Computed values

| Crystal | Space group | System | Functional | Result | measured |
|---|---|---|---|---|---|
| YBiO4(010) slab | #15 | - | r²SCAN+rVV10 | surface energy 1.2 J/m² | - |
| ThNiSi(101) slab | #109 | no spin | r²SCAN+rVV10 | surface energy 2.0 J/m² | - |
| tungsten aluminium boride(010) slab | #63 | - | r2SCAN meta-GGA | work function 3.4 eV | - |
| RbInW2O8 | #164 | - | HSE06 hybrid DFT | calculated least direct gap 6.35 eV | - |
| ZIF (M = Be, 2-position = F, 4,5-positions = N) | - | - | PBE perturbation theory with r²SCAN-D4 force constants | static permittivity 1.91 | - |
| Cu3TaTe2Se2 | #156 | - | HSE06+D3 | density 8.21 g/cm³; energy above competing phases 150 meV/atom | - |
| Nb3Os2CuSn3 | Imm2 | - | HSE06 hybrid DFT | calculated least direct gap 1.20 eV | - |
| half-Heusler MnNiSb | F-43m | - | r2SCAN meta-GGA | energy of the cheapest swap of two unlike atoms 2.00 eV | - |
| Pd4Te | Cmcm | - | r2SCAN meta-GGA | density 9.84 g/cm³; energy above competing phases 81 meV/atom; cohesive energy 3.89 eV/atom; states at Fermi level 0.92 per eV per atom | Pd4Te (primitive cubic): density 11.4 g/cm³ (pycnometry) |
| Au overlayer formed on +2%-strained Pd(100) at T = 300 K and F = 0.01 ML s⁻¹ | - | - | DFT (PBE) | terrace barrier 0.633 eV; descent barrier 0.529 eV | - |
| KCd2As2 | #164 | - | r2SCAN meta-GGA | magnetic moment 0.0 μB per atom | - |
| Ba3MgS3Cl2 | #193 | - | r²SCAN+rVV10, harmonic | lowest optical phonon at Γ (negative if imaginary) by r2SCAN 33 cm⁻¹; highest phonon at Γ without the LO shift by r2SCAN 280 cm⁻¹; lowest phonon among the waves that double the cell (negative if imaginary) by r2SCAN 32 cm⁻¹; most imaginary phonon (negative, or 0 if there is none) by r2SCAN 0 cm⁻¹; top of the phonon spectrum by r2SCAN 327 cm⁻¹; mean phonon frequency by r2SCAN 152 cm⁻¹ | - |
| 1.4 µm of Al4AsSb3, doped to 3e16 cm⁻³ | - | - | VASP (mBJ) | breakdown voltage 35.9 V; electrons' ionisation threshold 2.79 eV; electrons' drift velocity at breakdown 0.553 10⁷ cm/s | - |
| Si–Ge in GaN | - | - | VASP (PBE+U) | level above the valence edge 1.006 eV; DLTS peak temperature 611 K; luminescence energy 2.00 eV; radiative electron capture coefficient 1.86 10⁻¹³ cm³/s | - |
| Tl2PdSe2 | Cmmm | - | r²SCAN+rVV10 | volume 26 Å³ per atom | - |
| TlSbF8 | #65 | - | r²SCAN, averaged at 300 K | mean hole mass 4.75 mₑ | - |
| CoNiGa2 | #225 | - | r2SCAN meta-GGA | volume 12 Å³ per atom | - |
| YPt(111) slab | #221 | - | r2SCAN meta-GGA | surface energy 1.2 J/m² | - |
| LaF3 | P-3c1 | - | r2SCAN meta-GGA | density 5.90 g/cm³ | density 5.94 g/cm³ (given as specific gravity) |
| CsLaSiS4 | Pnma | - | r²SCAN+rVV10 | density 3.67 g/cm³; energy above competing phases -56 meV/atom; cohesive energy 4.91 eV/atom | CsLaSiS4 (orthorhombic): density 3.659 g/cm³ (single crystal, calculated from X-ray cell) |
| scandium tellurate | #150 | - | r2SCAN meta-GGA | formation energy -2.7 eV per atom | - |
| Ti Σ7(21-30) with Si | - | - | Our DFT code (PBE) | boundary energy 0.430 J/m²; segregation energy -0.454 eV per solute; segregation energy of the least bound solute -0.454 eV; boundary expansion 0.529 Å | - |
| SrMgPt | #62 | - | r2SCAN meta-GGA | density 7.09 g/cm³; energy above competing phases 5 meV/atom; cohesive energy 3.86 eV/atom; states at Fermi level 0.32 per eV per atom | - |
| Hg2P3Cl | #15 | - | HSE06 hybrid DFT | calculated least direct gap 2.31 eV | - |